Computed values

Formula & Case & Functional & Remark & Sr dopant segregation energy from the center of the film (negative favors segregation) [eV per Sr] \\
\hline
a free-standing (001) film of 6 cation layers cut from monoclinic (P21/c) Hf0.5Zr0.5O2 & Hf and Zr in alternate planes, 2×1 cell, bare, doped with 1 Sr for Hf and 1 O vacancy per 53 Å² cell, dopants in the outermost cation layer at the face with the lower vacuum level before doping & PBEsol on r2SCAN+rVV10 geometries & the same calculation in r2SCAN+rVV10 missed its lab check; includes a lasting rearrangement of the host & -2.406 \\